Calculated properties

HfTaMoC3 (space group C2/c), +2% [010] uniaxial strain, lateral dimensions fixed by PET-MAD-S 1.6 (machine-learned potential) => elastic strain energy 6.147 meV atom⁻¹, uniaxial stress (tension positive) 8.652 GPa
ordered MoS1.5Te0.5 (space group P-6m2), under biaxial strain of -1% in the (0001) plane by PBE+D3(BJ) => elastic strain energy 2.722 meV atom⁻¹, mean in-plane normal stress in the tension-positive convention -2.139 GPa
SrAuAs (space group P63/mmc), under biaxial strain of +1.5% in the (10-10) plane by vdW-DF-C09 => elastic strain energy 3.762 meV atom⁻¹, mean in-plane normal stress in the tension-positive convention 1.608 GPa
ZnS (space group P63mc), +1% biaxial strain in the (0001) plane by Stillinger-Weber (force field) => elastic strain energy 1.097 meV atom⁻¹, mean in-plane normal stress in the tension-positive convention 0.897 GPa
Li2SnF6 (space group P-31m), under uniaxial strain of +1% in the [11-20] direction by SevenNet-0 (machine-learned potential) => elastic strain energy 0.258 meV atom⁻¹, uniaxial stress (tension positive) 0.724 GPa
Ga4PAsSb2 (space group Pm), +1.2% uniaxial strain along [100] by DFT-PBE => elastic strain energy 0.716 meV atom⁻¹, uniaxial stress (tension positive) 0.790 GPa
bct Sn (space group I4/mmm), under uniaxial strain of -3.6% in the [100] direction by SCAN (remark: doubtful) => elastic strain energy 5.095 meV atom⁻¹
SiC3 (space group R3m), under biaxial strain of +1.5% in the (0001) plane, other dimensions fixed by SevenNet-0 (machine-learned potential) => elastic strain energy 7.999 meV atom⁻¹, mean in-plane normal stress in the tension-positive convention 10.37 GPa
Fe3Co2Ni (space group P2/m), +2% biaxial strain in the (100) plane by DFT-PBE (remark: doubtful) => elastic strain energy 8.475 meV atom⁻¹
TaNb5N6 (space group Imm2), under uniaxial strain of -2% in the [001] direction by SevenNet-0 (machine-learned potential) => elastic strain energy 5.084 meV atom⁻¹, uniaxial stress (tension positive) -7.378 GPa
SC16 GaAs, under biaxial strain of +3% in the (111) plane, other dimensions fixed by DFT (LDA) => elastic strain energy 18.94 meV atom⁻¹, mean in-plane normal stress in the tension-positive convention 4.630 GPa
ordered Ge0.2Si0.8 (space group R3m), +3% [11-20] uniaxial strain, lateral dimensions fixed by DFT-PBEsol => elastic strain energy 9.753 meV atom⁻¹, uniaxial stress (tension positive) 4.934 GPa
beta-TaNO (space group P21/c), under uniaxial strain of -2.4% in the [001] direction by PET-OMAD-S (machine-learned potential) => elastic strain energy 7.617 meV atom⁻¹, uniaxial stress (tension positive) -9.003 GPa
TaNbCN (space group P-6), under biaxial strain of +1.5% in the (11-20) plane, other dimensions fixed by MACE-MPA-0 (machine-learned potential) => elastic strain energy 9.694 meV atom⁻¹, mean in-plane normal stress in the tension-positive convention 8.366 GPa
ordered In0.8Al0.2P0.2As0.8 (space group Cm), under biaxial strain of -2% in the (010) plane by PET-OMAD-S (machine-learned potential) => elastic strain energy 7.411 meV atom⁻¹, mean in-plane normal stress in the tension-positive convention -2.242 GPa
BiSb3Se4Te2 (space group Pm), under biaxial strain of +3% in the (001) plane, other dimensions fixed by PBE+D3 => elastic strain energy 15.90 meV atom⁻¹, mean in-plane normal stress in the tension-positive convention 2.604 GPa